DFT results

## chalcopyrite MgSiP$_{2}$
ensemble Monte Carlo (on r2SCAN's valleys corrected by HSE06) results
drop in electron drift velocity from its peak to its value at twice the peak field at 600 K: 15 %
maximum electron drift velocity (T = 600 K): 0.98 10⁷ cm/s
field required for 90% of maximum electron velocity at 600 K: 75 kV/cm
longitudinal electron mobility (∥ E, Monte Carlo, 600 K): 160 cm²/(V s)
ensemble-averaged electron energy at a field of 100 kV/cm and a lattice temperature of 600 K: 0.272 eV
600 K electron v$_{avg}$ from x = 0 to 50 nm under an applied field of 100 kV/cm: 1.04 10⁷ cm/s